DFT results

Task: estimate the r2SCAN result for a Zn atom (bonded to 4 O; 2.98 Å from the defect) at an O vacancy (charge +2; the missing O was bonded to 2 Ga and 1 Zn; nearest metals Ga at 2.1 Å, Zn at 2.2 Å, Ga at 2.6 Å, Zn at 3.0 Å and In at 3.2 Å) in non-crystalline InGaZnO₄ (remark: not checked against measurements; a learned potential made the glass; without the cell's charged background, about 0.2 eV higher per unit of positive charge; with the core hole its sign may differ).
Answer: initial-state Zn 1s core-level binding energy shift relative to the Zn average in the defect-free film 0.30 eV and Zn 1s binding energy shift in the initial-state approximation, relative to the same atom without the defect 0.10 eV

Q: What does HSE06-D3(BJ)//r2SCAN+rVV10 give for the reaction O-H* + Ru(tmm)(CO)3 → O-Ru(CO)3(tmm·H)* (Ru(tmm)(CO)3 = tricarbonyl(trimethylenemethane)ruthenium) at a full inhibitor layer of acetic acid (bound by AcOH + OH* → C2H3O2* + H2O; 0.7 per nm²) on methylated a-SiO₂ (SiOCH model) with 2.8 Si-CH₃ and 1.4 OH per nm² (A = 1.45 nm² per cell) (remark: not checked against measurements; one patch of a glass that a learned potential made; the slab may have a lower form)?
A: The ΔE‡ relative to the separated reactants is 2.13 eV, the activation barrier relative to the adsorbed state is 2.71 eV, the ΔETS, inhibited minus uninhibited surface, each at its best site is 1.69 eV and the reaction energy from the separated reactants to the adsorbed products is 1.16 eV.

Q: What does HSE06 on r2SCAN+rVV10 geometries give for a vacuum-separated HfO₂ (100) slab containing 6 cation planes and constructed from the nonpolar orthorhombic structure (space group Pbcn) (1 O replaced with 1 NH per face per 30 Å² surface unit cell, indices based on a 4.9 × 5.7 × 5.2 Å unit cell) (remark: not checked against measurements; sensitive to the arrangement of H; the k-mesh can miss a band edge)?
A: The E_vac − E_CBM(bulk) averaged over both faces is 1.19 eV.